First-principles data

C2MoZr (space group P63/mmc, hexagonal) by LDA → density of states N(E) averaged over approximately EF ± 0.2 eV 0.038 states/eV per atom
B4V3 (space group Immm, orthorhombic), uniaxial [100] strain of -1% by HISS → density of states N(E) averaged over approximately EF ± 0.2 eV 0.263 states/eV per atom, elastic strain energy 1.808 meV atom⁻¹, uniaxial tensile stress (negative in compression) -7.087 GPa
B4Nb3 (space group Immm, orthorhombic), -2.4% (100) biaxial strain by HSE06 → density of states N(E) averaged over approximately EF ± 0.2 eV 0.232 states/eV per atom, elastic strain energy 25.72 meV atom⁻¹, average of the two in-plane principal stresses (tension taken as positive) -17.39 GPa
Mo3Rh (space group Pm-3n) by OFR2 → density of states N(E) averaged over approximately EF ± 0.2 eV 1.307 states/eV per atom
AgSn5 (space group Cmmm, orthorhombic) by WC → density of states N(E) averaged over approximately EF ± 0.2 eV 0.503 states/eV per atom
La2O3Y (space group P-3m1, trigonal), +2.4% (0001) biaxial strain by r²SCAN → density of states N(E) averaged over approximately EF ± 0.2 eV 0.418 states/eV per atom, elastic strain energy 9.545 meV atom⁻¹, average of the two in-plane principal stresses (tension taken as positive) 4.208 GPa
Co2In3Mn (space group Cmmm, orthorhombic) by r²SCAN → density of states N(E) averaged over approximately EF ± 0.2 eV 0.521 states/eV per atom, spin polarisation near the Fermi level -28.08 %, largest local magnetic moment (spin contribution) 3.592 μ_B
BaBe2Sb2 (space group I4/mmm, tetragonal) by PBEsol → density of states N(E) averaged over approximately EF ± 0.2 eV 0.104 states/eV per atom
TiW2C2 (space group Immm) by GAM → density of states N(E) averaged over approximately EF ± 0.2 eV 0.405 states/eV per atom, direction-averaged Drude plasma frequency 4.811 eV, ρ0λ averaged over transport directions 11.28 10⁻¹⁶ Ω m²
Mg3Zr (space group P-6m2, hexagonal) by HSE06 → density of states N(E) averaged over approximately EF ± 0.2 eV 0.517 states/eV per atom, average Fermi velocity 4.441 10⁵ m/s
Ti2Zr2GeSi (space group P4mm) by rev-vdW-DF2 (remark: doubtful: the average over energy may be far from the value at the Fermi level itself, and can even change the other way) → density of states N(E) averaged over approximately EF ± 0.2 eV 0.820 states/eV per atom
Au2KSbSe4 (space group I-42m, tetragonal) by LDA → density of states N(E) averaged over approximately EF ± 0.2 eV 0.558 states/eV per atom